First-principles data

Ga8Al3 (C2/m, monoclinic), (100) face, 12.8 Å slab / LDA (remark: doubtful: it includes the strain energy of another functional's geometry) / surface energy γ 0.77 J/m2
TaVB4 (P6/mmm, hexagonal) / HSE06 / computed bandgap 0.00 eV
CsMnBr3 (P63/mmc) / SOGGA (remark: not the ground state) / E_f -1.31 eV atom⁻¹
ZnBi2F8 (C2/m, monoclinic), (010) face, 3.7 Å slab / r²SCAN+D3(BJ) / IP 7.75 eV
Cs2PdH2 (Pnnm, orthorhombic) / PBEsol / hole effective mass (harmonic mean over directions) 1.567 mₑ / Hill-averaged shear modulus G_H 3.44 GPa / polycrystalline Young's modulus (Hill) 9.42 GPa / ν_H 0.370 / polycrystalline longitudinal sound velocity 2.032 km s⁻¹
Ru2CuO6 (P42/mnm) / vdW-DF / DOS within ~0.4 eV of E_F 0.601 states/eV per atom
TlMnAsI6 (P312), neutral I interstitial, 27-atom cell / PBEsol / total spin moment m_s of the cell 14 μB / maximum site-projected spin moment 4.398 μB
Sr3Zn2Al7 (C2/m, monoclinic) / r²SCAN+rVV10 / DOS within ~0.4 eV of E_F 0.339 states/eV per atom